Q: What does HSE06 on r2SCAN+rVV10 geometries give for a zb-Al0.75Sc0.25N supercell whose cation sublattice is 4.17% zinc and whose anion sublattice is 4.17% oxygen (no applied stress, one SQS realization with cell contents Al34Sc12Zn2N46O2) (remark: this method missed its lab check)?
A: The theoretical energy gap (counting any defect levels) is 3.91 eV.

Q: What does HSE06 on r2SCAN+rVV10 geometries give for layered hexagonal (held flat) AlN with Sc on 41.7% of the cation sites (clamped to the wurtzite phase's (0001) plane at +1% biaxial strain, one quasi-random Al28Sc20N48 cell) (remark: this method missed its lab check)?
A: The theoretical energy gap (counting any defect levels) is 2.31 eV.

Q: What does HSE06 on r2SCAN+rVV10 geometries give for Ga,Ta-codoped polar orthorhombic ZrO2 (Pca2₁) with 6.25% Ga and 6.25% Ta on the cation sites (no applied stress, one SQS realization with cell contents Zr28Ga2Ta2O64) (remark: not checked against measurements)?
A: The theoretical energy gap (counting any defect levels) is 5.33 eV.

Q: What does DFT-r2SCAN give for zinc blende GaN with Nd on 4.17% of the cation sites (stress-free, one quasi-random Ga46Nd2N48 cell) (remark: the same calculation in HSE06 missed its lab check; 4f levels left out)?
A: The theoretical energy gap (counting any defect levels) is 2.17 eV.

Task: estimate the HSE06 on r2SCAN+rVV10 geometries result for wurtzite Ga0.75Sc0.25N alloyed with Y at 12.5% of the cation sites (zero external stress, single Ga30Sc12Y6N48 SQS cell, concerted ferroelectric switching via layered hexagonal geometry).
Answer: theoretical energy gap (at the transition state) 2.53 eV

Task: estimate the HSE06 on r2SCAN+rVV10 geometries result for the 180° domain wall on (10-10) in wurtzite BeO (the zigzag inversion boundary IDB*) (remark: not checked against measurements; small changes of the gap are unreliable).
Answer: theoretical energy gap (of a single domain, on the supercell's k-mesh) 9.65 eV, theoretical energy gap (with the walls, on the supercell's k-mesh) 9.56 eV, VBM shift relative to a single domain 0.06 eV and change in conduction band minimum from the single-domain value -0.02 eV

Task: estimate the DFT-r2SCAN result for m-ZrO2 (space group P21/c) with substitutional La at 6.25% and Ga at 6.25% of cation sites plus charge-compensating vacancies at 3.12% of O sites (no applied stress, one SQS realization with cell contents Zr28La2Ga2O62) (remark: not checked against measurements).
Answer: theoretical energy gap (counting any defect levels) 4.23 eV

Task: estimate the HSE06 on r2SCAN+rVV10 geometries result for polar orthorhombic (Pca21) ZrO2 with Sc on 6.25% of the cation sites and Ta on 6.25% of the cation sites (stress-free, one quasi-random Zr28Sc2Ta2O64 cell, uniform polarization reversal with oxygen crossing the cation planes, through Pbcm).
Answer: theoretical energy gap (at the transition state) 5.23 eV

Task: estimate the HSE06 on r2SCAN+rVV10 geometries result for (Sc, Ta) co-doped TiO2 in the α-PbO2 structure (4 Sc and 4 Ta on Ti sites per 8 f.u.) (minimum-energy configuration among those examined, no residual stress, sp. gr. P2/c) (remark: not checked against measurements; the α-PbO2-type cell's phonons weren't tested).
Answer: theoretical energy gap 5.84 eV

Q: What does r2SCAN+rVV10 give for Ga0.75Sc0.25N with 2.08% cation-site La doping in the layered-hexagonal (h-BN-type) phase, layers held planar (no applied stress, one SQS realization with cell contents Ga35Sc12LaN48) (remark: the same calculation in HSE06 missed its lab check)?
A: The theoretical energy gap (counting any defect levels) is 1.88 eV.

Q: What does DFT-r2SCAN give for antipolar orthorhombic (Pbca) Hf0.5Zr0.5O2 with Lu on 18.8% of the cation sites and compensating vacancies on 4.69% of the O sites (stress-free, one quasi-random Hf13Zr13Lu6O61 cell) (remark: not checked against measurements; a more distorted form of the stress-free antipolar phase is lower)?
A: The theoretical energy gap (counting any defect levels) is 4.25 eV.

Q: What does DFT-PBEsol give for Mg-doped monoclinic ZrO2 (P21/c) with Mg on 3.12% of cation sites and charge-compensating vacancies on 1.56% of O sites (coherent with the (111) plane of the polar phase at +2% biaxial strain, in its own most stable orientation, one SQS supercell (Zr31MgO63)) (remark: not checked against measurements)?
A: The theoretical energy gap (counting any defect levels) is 3.61 eV.

Task: estimate the HSE06 on r2SCAN+rVV10 geometries result for La,Ta-codoped polar orthorhombic HfO2 (Pca2₁) with 12.5% La and 12.5% Ta on the cation sites (0 GPa, one Hf24La4Ta4O64 quasirandom supercell, spatially uniform +P to −P switching, tetragonal pathway) (remark: the polar phase is strongly distorted; the tetragonal structure is no minimum here, so the path may pass by others).
Answer: theoretical energy gap (at the transition state) 5.34 eV

Q: What does HSE06 on r2SCAN+rVV10 geometries give for polar orthorhombic (Pca21) Hf0.5Zr0.5O2 with Gd on 6.25% of the cation sites and compensating vacancies on 1.56% of the O sites ((001) film at 0% biaxial strain, one quasi-random Hf15Zr15Gd2O63 cell) (remark: not checked against measurements; 4f levels left out)?
A: The theoretical energy gap (counting any defect levels) is 4.87 eV.

Q: What does DFT-PBEsol give for the Ruddlesden-Popper form of Sr4Ti3O10 ((001) film at +0.5% biaxial strain, space group Cmc21) (remark: not checked against measurements; its symmetry isn't settled)?
A: The theoretical energy gap is 1.86 eV.

Q: What does HSE06 on r2SCAN+rVV10 geometries give for a 180° ferroelectric domain wall lying in the (31-40) plane of wurtzite GaN (IDB* model, kink interval 3½ cells, step mechanism: kink motion) (remark: not checked against measurements; small changes of the gap are unreliable)?
A: The theoretical energy gap (of a single domain, on the supercell's k-mesh) is 3.22 eV, the theoretical energy gap (with the walls, on the supercell's k-mesh) is 3.23 eV, the VBM shift relative to a single domain is 0.03 eV and the change in conduction band minimum from the single-domain value is 0.03 eV.